{"compound": "CoNbO4", "space_group": "C2/m, no. 12", "method": "r²SCAN+rVV10", "heat of formation [eV/atom]": -2.23}
{"compound": "Mg2HgTe3", "space_group": "Cc, no. 9", "system": "(33-1) facet", "method": "r²SCAN+rVV10", "surface energy [J m⁻²]": 0.39}
{"compound": "YZr3N4", "space_group": "Pm-3m, no. 221", "method": "r²SCAN", "intrinsic resistivity at 300 K [μΩ-cm]": 16.9}
{"compound": "Sn2SeS", "space_group": "P21/m, no. 11", "method": "HSE", "calculated band-gap energy [eV]": 0.94}
{"compound": "SbTeSe3", "space_group": "P21/m", "system": "(10-3) surface", "method": "r²SCAN+rVV10", "remark": "perhaps lowered by a distortion", "surface energy [J m⁻²]": 0.18}
{"compound": "Ga2Al2SnSb2Se", "space_group": "Fmm2", "method": "HSE", "calculated band-gap energy [eV]": 0.87}
{"compound": "CdZn2O3", "space_group": "Imm2, no. 44", "method": "r²SCAN", "shear modulus [GPa]": 31, "Young's modulus [GPa]": 85}
{"compound": "Sr2Sn3O8", "space_group": "P63mc", "method": "HSE", "κ_ph at 300 K along the most thermally conductive direction, from the BTE at the HSE06 level [W/(m K)]": 5.95}
{"compound": "Sr3Ga2O6", "space_group": "I4/mmm, no. 139", "method": "r²SCAN", "high-frequency dielectric constant": 3.80, "wavenumber of the lowest optical phonon at the Γ point [cm⁻¹]": 86, "highest optical phonon frequency for q → 0 including the nonanalytic term [cm⁻¹]": 692}
{"compound": "La2Rh2Sn", "space_group": "C2/c, no. 15", "system": "(11-3) facet", "method": "r²SCAN", "surface energy [J m⁻²]": 0.97}
{"compound": "Na2Y2B2TeO10", "space_group": "P21/c, no. 14", "method": "the Bethe-Salpeter equation for an X-ray absorption spectrum (on r²SCAN's bands)", "remark": "at one of O's 5 sites", "σ_abs at the first O K-edge XAS peak (BSE) [Mb]": 1.90}
{"compound": "MnVO4", "space_group": "Imma, no. 74", "method": "r²SCAN+U", "remark": "without scattering by spins", "κ_ph,a (300 K, r2SCAN+U BTE) [W/(m K)]": 18.03, "lattice contribution to the thermal conductivity along b at 300 K (Peierls–Boltzmann equation, r2SCAN with a Hubbard U correction) [W/(m K)]": 14.38, "c-axis lattice thermal conductivity at 300 K from the Boltzmann transport equation with r2SCAN+U [W/(m K)]": 4.55, "r2SCAN+U Boltzmann-transport lattice thermal conductivity κ_l along the highest-κ direction at 300 K [W/(m K)]": 18.03, "directionally averaged isotopically pure lattice thermal conductivity κ_lat at 300 K from the Boltzmann transport equation with r²SCAN+U [W/(m K)]": 12.33}